First-principles data

vdW-DF-cx gives bromoform (CHBr3) in P63 (pressurized to 2 GPa) a calculated Eg of 3.62 eV.
HSE06 hybrid DFT predicts that InGa4P3Sb2 in Imm2 (+1.6% axial strain along [001] at fixed cross-section) has a nearest-neighbor distance averaged over all atoms of 2.484 angstrom, a shortest center-to-vertex distance in the In coordination polyhedron of 2.564 angstrom and a largest In–ligand distance in the first coordination shell of 2.761 angstrom.
DFT (PBEsol) predicts that La4PtSeS2 in Imma (Imma site ordering, fraction of unlike pairs = 46%) has a calculated Eg of 0.00 eV.
HISS predicts that CaIrGeSn in Cmc21 (at 2 GPa) has a mean atomic volume of 19.7 A^3/atom.
HSE06 hybrid DFT gives CsCaBiBr6 in P-31c a mean atomic volume of 44.0 A^3/atom.
PET-OMat-S (machine-learned potential) gives ZrGa2-type TiAl2 (biaxially strained by +0.75% in the (100) plane) an E_strain of 1.052 meV/atom and a mean biaxial stress (tension positive) of 1.394 GPa.
DFT (PBEsol) predicts that WPd6Au2 in C2/m has a mean atomic volume of 15.1 A^3/atom.
DFT (PBEsol) gives MgPbSn2Se4 in P2/m a mean atomic volume of 25.6 A^3/atom.
rev-vdW-DF2 gives Ga5Al3Se5S3 in P3m1 (pressurized to 1.5 GPa) a calculated minimum vertical band gap of 1.213 eV.
PET-OMAD-S (machine-learned potential) gives BeMg3S4 in I-42m a C44 of 31.14 GPa, a Poisson's ratio from the Hill-averaged bulk and shear moduli of 0.337, a longitudinal wave velocity of the polycrystalline aggregate of 6.591 km s⁻¹, a vt (polycrystal) of 3.269 km s⁻¹ and a Debye temperature ΘD from the average sound velocity of 401.4 K.
HSE06 hybrid DFT predicts that Pd3Pt2Fe3 in R-3m (remark: not the ground state) has a DOS near EF (about ±0.2 eV) of 0.393 states/eV per atom, a spin polarisation near the Fermi level of -46.69 % and a highest spin magnetic moment among all atomic sites of 3.616 Bohr magnetons.
GW (G0W0@r²SCAN) gives Cs2SnCl4I2 in I4/mmm a calculated Eg of 3.60 eV.
HISS+SOC predicts that ScZr4TiGe4 in P4/m has a DOS near EF (about ±0.2 eV) of 0.538 states/eV per atom.
r2SCAN meta-GGA predicts that V6GaN in R-3 has a mass per unit volume of 6.423 g/cm³, a nearest-neighbor distance averaged over all atoms of 2.059 angstrom, an a-axis length of 7.250 angstrom, a c lattice constant of 6.634 angstrom and a V-site bond distance averaged over the first neighbor shell of 1.977 angstrom.
CAM-B3LYP gives Rb2LiHoF6 in Fm-3m a calculated Eg of 11.25 eV.
r²SCAN+SOC gives MnPtCoGe in F-43m a total magnetic moment per atom of 1.49 μ_B/atom.
r2SCAN meta-GGA gives MnNi7 in P-6m2 an E_form of -0.06 eV per atom.
HSE06 hybrid DFT predicts that AlGaWO6 in P-31c has a calculated Eg of 3.80 eV.
HSE06 hybrid DFT predicts that PbSnMgTe3 in C2/m (C2 site ordering, fraction of unlike pairs = 57%) has a mass per unit volume of 6.556 g/cm³ and a nearest-neighbor distance averaged over all atoms of 3.057 angstrom.
SevenNet-l3i5 (machine-learned potential) predicts that UCo2Ge2 in I4/mmm (under biaxial strain of +2.4% in the (001) plane, other dimensions fixed) (remark: without LO-TO splitting) has a top zone-centre optical mode of 252 cm-1.
DFT (PBEsol) gives chalcopyrite CdGeAs2 in I-42d a mean atomic volume of 25.0 A^3/atom.
DFT (PBEsol) gives MgPtPd2 in P4/mmm an E_form of -0.49 eV per atom.
GW (G0W0@PBE) gives CsH in Pm-3m (biaxially strained by +2% in the (111) plane) a calculated Eg of 4.41 eV. In experiments on CsH (Fm-3m), the band gap is 4.4 eV (at zero pressure).
DFT (PBEsol) predicts that CoNi5 in P2/m (+1% biaxial strain in the (100) plane) has a largest Co–ligand distance in the first coordination shell of 2.465 angstrom and a lattice strain Δd/d0 of the (100) planes of -0.733 %.